Rb₂CdO₂(001) surface in Pbcn, 12.6 Å thin film; hybrid DFT (HSE06); theoretical band-gap energy 2.37 eV
Pd₂ZnIn in Fm3̄m; DFT (r2SCAN); theoretical band-gap energy 0.00 eV
Mg₂CdHgSe₄ in P3m1; HSEsol; theoretical band-gap energy 1.29 eV
Y₆Sb₅Se(010) surface in C2/m, 6.4 Å thin film; hybrid DFT (HSE06); theoretical band-gap energy 0.00 eV
YB₂C₂ in I4/mcm; hybrid DFT (HSE06); theoretical band-gap energy 0.00 eV [experiment: YB2C2 (phase not stated): band gap 0 eV (a metal, no gap)]
Ga₅NP₃As(112̄0) surface in R3m, 7.5 Å thin film; DFT (PBEsol); theoretical band-gap energy 1.16 eV
Hf₂ZrAlN in Cmc2₁; DFT (PBEsol); theoretical band-gap energy 0.00 eV
TiWCu in P4/nmm, (100) surface, 7.8 Å film; hybrid DFT (HSE06); theoretical band-gap energy 0.00 eV